DFT results

We ran r2SCAN meta-GGA on the Br–vacancy complex in wolfram (Pm-3n, #223) (ground-state W site, vacancies at equilibrium, Br2 pressure 1 bar, ignoring compound formation) (remark: not checked against measurements) and found that its log10 of the solubility in Br atoms per host atom (100 °C) is -74.1, its log10 of the solubility in Br atoms per host atom (400 °C) is -42.9 and its log10 of the solubility in Br atoms per host atom (800 °C) is -28.4.
We ran r2SCAN+rVV10 on rescaled r2SCAN geometries on interstitial Br in RhAl (Pm-3m) (under 1 bar of Br2, if no compound forms) (remark: not checked against measurements; the small cell strains the interstitial, raising its energy) and found that its log10 of the solubility in Br atoms per host atom (100 °C) is -132.2, its log10 of the solubility in Br atoms per host atom (400 °C) is -75.2 and its log10 of the solubility in Br atoms per host atom (800 °C) is -48.7.